First-principles data

* CaP (space group No. 187): r2SCAN with spin–orbit coupling valence-band spin-splitting energy 0.00 meV, spin-splitting energy ΔE (CB) 0.00 meV
* Ba2BiGaO6 (space group Fm-3m): r2SCAN meta-GGA barium electric field gradient (V_zz) 0.00 ×10²¹ V/m², bismuth electric field gradient (V_zz) 0.00 ×10²¹ V/m², gallium electric field gradient (V_zz) 0.00 ×10²¹ V/m², oxygen electric field gradient (V_zz) 13.2 ×10²¹ V/m², asymmetry parameter of the electric field gradient at O 0.00, modulus of the oxygen nuclear quadrupole coupling e²Qq/h 8.14 MHz
* Ti2TeS3 (space group No. 6): r2SCAN+rVV10 (remark: metallic, and in good metals electrons carry most of the heat) bulk modulus divided by modulus of rigidity 1.54, longitudinal sound velocity 3.88 km s⁻¹, v_t 2.29 km s⁻¹, mean sound speed 2.54 km s⁻¹, Debye temperature 271 K, minimum phonon thermal conductivity 0.60 W/m·K
* Al8Fe4Er (space group No. 139): r2SCAN meta-GGA average atomic basin volume of erbium from Bader analysis 15.4 Å³, average atomic basin volume of iron from Bader analysis 20.4 Å³, average atomic basin volume of aluminum from Bader analysis 11.4 Å³